DFT results

| formula | symmetry | system | method | remark | result |
|---|---|---|---|---|---|
| gas-phase dissociation Si(OMe)2(OiPr)⁻ → Si(OMe)(OiPr)⁻ + OCH3 | - | - | ωB97M-V//ωB97X-D3(BJ) | not checked against measurements | energy of dissociation at 0 K 4.49 eV |
| orthorhombic ordered Hf$_{0.5}$Zr$_{0.5}$O$_{2}$ | Cmmm | Pb substitutional on Zr | r2SCAN with HSE06 band edges | - | highest stable charge state 0.00 e; minimum stable charge state -2 e |
| GeH$_{2}$(GeH$_{3}$)-H + HO$_{2}$⁻ reaction (aqueous Ge–H oxidation, Ge cluster model) | - | 3 further explicit waters, etchant at 1 mol/L, one-step oxidation | LC-ωPBE-D3(BJ)/SMD//B3LYP-D4 | this method missed its lab check; B3LYP-D4 and ωB97M-V disagree, so the saddle may be misplaced; ωB97M-V's barriers for Ge and SiGe are far above those from measured etch rates | Gibbs energy of activation at 25 °C taken as the largest increase from the reactants or any preceding minimum 163.2 kJ mol⁻¹; log₁₀(k$_{TST}$/s⁻¹) per bond (25 °C, [etchant] = 1 M) -15.8 |
| As diffusion along the Σ5 (210)[001] symmetric tilt grain boundary in fcc Cu | - | - | DFT-PBEsol | the same calculation in r2SCAN missed its lab check | [001] diffusion activation energy, migration plus any defect formation 0.94 eV |
| gaseous SnH3(NMe2) | - | name: (dimethylamido)trihydridotin | ωB97M-V//ωB97X-D3(BJ) | the ion is at best metastable | Sn 5p character of the excess-electron orbital in the relaxed anion 42 %; N 2p character of the excess-electron orbital in the relaxed anion 18 %; H 1s character of the excess-electron orbital in the relaxed anion 17 %; Sn 5s character of the excess-electron orbital in the relaxed anion 15 %; fraction of the relaxed anion's excess-electron orbital outside the occupied free-atom shells 5 %; √⟨r²⟩ of the excess-electron orbital at the anion's equilibrium structure 2.2 angstrom |
| o-ZrO$_{2}$ (Pca2₁, polar) | - | clamped to the polar phase's (001) plane at +3% biaxial strain, in its own lowest orientation | DFT (LDA) | not checked against measurements | relative energy with respect to the ferroelectric Pca2_1 film -17.7 meV per formula unit |
| Mg substituting for one Si atom at a depth of 3.1 Å in Si-terminated C54 TiSi$_{2}$(111) | - | axes a < b < c | rev-vdW-DF2 | the clean surface is partly reconstructed | vertical offset of Mg above the highest atoms of the clean substrate -3.07 angstrom; off-site relaxation distance of magnesium 0.05 angstrom; nearest-neighbor Mg–Si distance 2.63 angstrom; nearest-neighbor Mg–Ti distance 2.69 angstrom; Mg Bader charge 1.45 e; maximum host-atom displacement 0.21 angstrom |
| hexagonal Pd$_{2}$Si | P$\bar{6}$2m | H hopping between interstitial positions, at the highest saddle for diffusion in three dimensions, H next to 2 Pd and 1 Si | DFT (r2SCAN) | rough, from a coarse k-mesh | Ω$_{rel}$ 5.7 Å^3 |